Computed values

1. reaction Te(CF3)Cl(g) + e⁻ → TeCl⁻(g) + CF3(g): PBE0-D3(BJ)//ωB97X-D3(BJ) (remark: not checked against measurements) thermochemical threshold energy at 0 K -0.28 eV
2. electron-impact dissociative attachment of PF2Br gas forming PFBr and F⁻: PBE0-D3(BJ)//ωB97X-D3(BJ) (remark: not checked against measurements) thermochemical threshold energy at 0 K 1.84 eV
3. e + TaF5(AsH3) → AsH3 + TaF5+ + 2e (dissociative ionization, gas phase): ωB97M-V//ωB97X-D3(BJ) (remark: not checked against measurements) thermochemical threshold energy at 0 K 13.80 eV
4. gas-phase dissociative ionization e⁻ + SiPh(OMe) → Si(OMe) + Ph⁺ + 2 e⁻: r2SCAN-D4//ωB97X-D3(BJ) (remark: not checked against measurements) thermochemical threshold energy at 0 K 11.67 eV
5. electron-impact dissociative attachment of TeOCl gas forming TeCl and O⁻: PBE0-D3(BJ)//ωB97X-D3(BJ) (remark: not checked against measurements) thermochemical threshold energy at 0 K 2.20 eV
6. process e⁻ + CoF(NH2) → CoF + NH2⁻ (dissociative attachment, gas phase): r2SCAN-D4//ωB97X-D3(BJ) (remark: not checked against measurements; an electronic state is unsure; a ground state's spin is unsure) thermochemical threshold energy at 0 K 3.05 eV
7. e + Pt(PF3)3 → PF3 + Pt(PF3)2+ + 2e (dissociative ionization, gas phase): r2SCAN-D4//ωB97X-D3(BJ) (remark: not checked against measurements) thermochemical threshold energy at 0 K 10.20 eV
8. gas-phase dissociative ionization e⁻ + EtCpH → EtCp⁺ + H + 2 e⁻, parent molecule: 1-ethylcyclopentadiene: r2SCAN-D4//ωB97X-D3(BJ) (remark: a ground state's spin is unsure) thermochemical threshold energy at 0 K 10.96 eV
9. the gas-phase ion-pair formation e⁻ + 2-C5F8 → CF3CCCF2CF2⁺ + F⁻ + e⁻, parent molecule: octafluoro-2-pentyne: r2SCAN-D4//ωB97X-D3(BJ) (remark: not checked against measurements) thermochemical threshold energy at 0 K 10.80 eV
10. electron-impact dissociative attachment of AcOH gas forming OAc and H⁻, parent molecule: acetic acid: r2SCAN-D4//ωB97X-D3(BJ) (remark: not checked against measurements) thermochemical threshold energy at 0 K 3.56 eV
11. the gas-phase ion-pair formation e⁻ + SiF2Br2 → SiF2Br⁺ + Br⁻ + e⁻: ωB97M-V//ωB97X-D3(BJ) (remark: not checked against measurements) thermochemical threshold energy at 0 K 9.15 eV
12. the gas-phase dissociative electron attachment e⁻ + IrO4 → IrO3 + O⁻: r2SCAN-D4//ωB97X-D3(BJ) (remark: not checked against measurements; the double hybrid and the other functionals disagree) thermochemical threshold energy at 0 K 1.52 eV